Compound & Symmetry & Case & Theory & Volume per atom [Å³/atom] \\
\hline
Nb2PtCo3 & R-3m, No. 166 & - & PBEsol & 13.2 \\
Sc2GaAlN4 & I-4, No. 82 & uniaxial [110] strain of +1.5% & r²SCAN & 12.6 \\